crystal & symmetry & case & method & remark & result \\
\hline
CoH(PF3)4 adsorbed on Si-terminated CoSi2(111) & - & - & rev-vdW-DF2 & - & r_max(Co–P), adsorbate-internal bonds 2.08 Å; r_max(F–P), adsorbate-internal bonds 1.58 Å; internal Co-H bond length of the adsorbate 1.51 Å \\
BN & F-43m & vacancy of B, in its lowest form at each charge & DD-r²SCAN & not checked against measurements & relaxation volume in charge state -1 with the Fermi level at the valence band maximum 1.7 Å³; Ω_rel for q = -1 with EF at the conduction-band minimum 1.1 Å³; minimum dE_f/dε over defect orientations for biaxial tensile strain in the (001) plane, q = -1, EF at the VBM -107 meV/%; largest (most positive) strain derivative of the formation energy among defect orientations, (001) biaxial tension, charge state -1, Fermi level at the valence band maximum -51 meV/%; lowest slope of formation energy vs. tensile strain among defect orientations, uniaxial stress along [110], charge -1, Fermi level at the valence band maximum -96 meV/%; upper limit over orientations of the formation energy vs. tensile strain slope, uniaxial stress along [110], charge -1, Fermi energy at the valence band edge -12 meV/% \\
restructured bare (010) surface of β-Ga2O3 following adsorption of 15.3 molecules of HF per square nanometer & - & reaction HF(g) → HF(surface, split or whole), 1.37 nm² surface cell & r²SCAN+rVV10 & not checked against measurements; a rebuilt layer, which a real surface needn't reach & average ΔE of reaction over the coverage range from zero to the present coverage -1.46 eV; average reaction energy from 10.2 per nm² to this coverage -0.84 eV \\
gaseous WEtCl5⁺ & - & doublet, rearranged, cation of: pentachloro(ethyl)tungsten & ωB97X-D3(BJ) & - & zero-point energy EZP 2.016 eV \\
hexagonal SiC & P63mc & (10-10) IDB*, repeat distance 30 Å & HSE06 on r²SCAN geometries & not checked against measurements & calculated Eg without the fault 3.160 eV \\
clean TiN(100) & - & reaction Mo(PhEt)2 → Mo(PhEt)* + PhEt* (Mo(PhEt)2 = bis(ethylbenzene)molybdenum) at a full inhibitor layer of ethanol (bound by EtOH → C2H5O* + ½ H2; 6.7 per nm²), 1.78 nm² supercell & rev-vdW-DF2//r²SCAN+rVV10 & not checked against measurements; a structure isn't fully relaxed; a surface atom is drawn up, over an unknown barrier; from a constrained structure, not a true saddle; its electronic state is in doubt & Ea from the adsorbed state 8.61 eV \\
β-Si3N4 & P63/m & Ge_Si-C_Si complex, charge -2, atom: N with 1 C at 1.48 Å, 1 Si at 1.72 Å and 1 Ge at 1.86 Å, 1.5 Å from the defect & r²SCAN ΔSCF & such values missed their lab check & ΔEB(N 1s) relative to the same site in the perfect lattice -0.82 eV; N 1s core-level binding energy shift relative to the average over N sites in the perfect crystal -0.72 eV; initial-state term of ΔEB(N 1s) (defective minus perfect crystal, same site) -0.47 eV; final-state relaxation contribution to the N 1s BE shift from the perfect-lattice value at the same site -0.35 eV \\
Si(100)-(2×1) slab fully F-capped at the dimers, one F per dimer atom & - & etch step (*Si)2(*SiF)Si• + HBr(g) → (*Si)2(*SiF)SiBr + H(g) (the dangling bond taking Br from HBr), 1.18 nm² surface cell & r²SCAN+rVV10 & - & change in zero-point energy from the adsorbed state to the transition state -0.15 eV; ZPE correction to ETS (referenced to separated reactants) -0.12 eV; ΔZPE_ads (before reaction) 0.04 eV; zero-point energy correction to the reaction energy, from separated reactants to separated products -0.13 eV \\
Si3N4/GaN stack with interfaces on the polar GaN faces & - & N atom (bonded to 2 Si at 1.75 to 1.78 Å and 1 Ga at 1.98 Å; 2.7 Å from the defect's centre; 1.3 Å into the amorphous Si3N4 from the interface at the Ga face (0001) of GaN) at an N vacancy (charge -1; 1.5 Å into the amorphous Si3N4 from the interface at the Ga face (0001) of GaN) in a stack & r²SCAN ΔSCF on HSE06 geometries & atoms' shifts narrowly missed their lab check; one small model of the interface; a bond of the stack has broken; includes this model's interface dipole & N 1s binding energy shift referenced to the average in the interior of defect-free GaN -0.71 eV \\
the gas-phase reaction Rh(allyl)(CO)2 → Rh(allyl)(CO) + CO & - & - & ωB97M-V//PBE0-D3(BJ) & not checked against measurements & bond dissociation enthalpy, ΔH_298 176.1 kJ mol⁻¹; ΔG (298 K, 1 bar) 129 kJ mol⁻¹; ΔG (500 K, 1 bar) 97 kJ mol⁻¹; ΔG (700 K, 1 bar) 65 kJ mol⁻¹ \\
InGaZnO4 (amorphous, low density, 5.24 g/cm³) & - & O atom (neighbours Ga at 1.82 Å (which has 3 O), Ga at 1.94 Å (5 O), In at 2.08 Å (6 O); 2.68 Å from the defect) at interstitial H (charge -1; as H on metal; nearest metals Ga at 1.6 Å, Zn at 1.7 Å, In at 3.3 Å, Ga at 3.4 Å and In at 3.4 Å) & DFT (r2SCAN) & not checked against measurements; a learned potential made the glass; usually not the lowest form at this charge; without the cell's charged background, about 0.2 eV higher per unit of positive charge; with the core hole its sign may differ & O 1s BE shift (initial state only) vs. mean O BE of the defect-free film -0.47 eV; change in the atom's initial-state O 1s binding energy on introducing the defect -0.53 eV \\
tetragonal (P4mm) PbTiO3(001) sandwiched between short-circuited Pd(001) electrodes & - & 17 cation planes thick, ending in PbO, fcc Pd strained to fit the film, abrupt single-domain model & TASK on r²SCAN+rVV10 geometries & the same calculation in HSE06 missed its lab check & Schottky barrier for electrons ΦBn (P away from the contact) 1.75 eV; electron barrier height for polarization directed toward the interface 0.79 eV; EF − EV at the interface that the polarisation points away from 0.77 eV; hole barrier height for polarization directed toward the interface 1.73 eV \\
tetragonal ordered Ge0.25Si0.75 & P-4m2 & K_Ge defect, alloy with ordered site occupancies & hybrid DFT (HSE06) & - & nearest-neighbour K–Si distance, charge state +1 2.94 Å; potassium displacement from the lattice site in the +1 charge state 1.19 Å; nearest-neighbour K–Si distance, charge state 0 2.94 Å; potassium displacement from the lattice site in the 0 charge state 1.10 Å; nearest-neighbour K–Si distance, charge state -1 3.03 Å; potassium displacement from the lattice site in the -1 charge state 1.11 Å \\
alpha-GeSe & - & La_Ge defect & r²SCAN+rVV10 & - & nearest-neighbour La–Se distance, charge state +1 2.99 Å; lanthanum displacement from the lattice site in the +1 charge state 0.64 Å \\
gas-phase dissociation CF2ClCF2Cl⁺ (much stretched) → CF2ClCFCl + F⁺ & - & parent molecule: 1,2-dichlorotetrafluoroethane & ωB97M-V//ωB97X-D3(BJ) & not checked against measurements; DFT may falsely share the charge between the ion's pieces & dissociation energy at 0 K 10.95 eV \\
hydroxylated MgO (111) surface carrying 13.1 bridging OH per square nanometre & - & reaction O-Mg(C5H5)* + H2O → O-Mg(OH)* + CpH (co-reactant's ligand exchange; following O-H* + MgCp2 → O-Mg(C5H5)* + CpH; the grafted Mg is bonded to one O and two OH of the surface), 0.91 nm² surface cell & transition-state theory on ωB97M-V//r²SCAN+rVV10 & r2SCAN+rVV10 missed its lab check on barriers; a lower path may exist; the products lie above the transition state & log₁₀ of the first-order rate constant for reaction from the adsorbed state, in s⁻¹, at 300 °C 4.4; log₁₀ of the first-order rate constant for reaction from the adsorbed state, in s⁻¹, at 400 °C 5.7 \\